Calculated properties

formula	space group	system	functional	lowest zone-center optical phonon frequency (negative if imaginary) [cm⁻¹]
Mo3Nb5	P4/mmm	external pressure of 1.5 GPa	GGA-PBEsol	59.01
Th3P4-type Zr3N4	-	ε_biax = +1% in the (110) plane, all other strains zero	GGA-PBEsol	129.7